* K2AgMnBr6 (#14): r2SCAN+U formation energy -1.3 eV/atom
* KV4C2O3 (#194): r2SCAN formation energy -1.5 eV/atom
* LiGdW2O8 (P2/c): HSE06 formation energy -2.5 eV/atom
* Ac2HAsO2 (P3m1): r2SCAN formation energy -2.3 eV/atom